polar orthorhombic (Pca21) Hf₀.₅Zr₀.₅O₂ with Ca on 6.25% of the cation sites and compensating vacancies on 3.12% of the O sites, clamped to the polar phase's (111) plane at +2% biaxial strain, in its own lowest orientation, one quasi-random Hf15Zr15Ca2O62 cell; r2SCAN+rVV10; effective coordination number of Ca: 5.9; mean bond distance of Ca to its bonded neighbours: 2.327 Å; effective coordination number of Hf: 6.5; mean bond distance of Hf to its bonded neighbours: 2.133 Å; effective coordination number of Zr: 6.4; mean bond distance of Zr to its bonded neighbours: 2.146 Å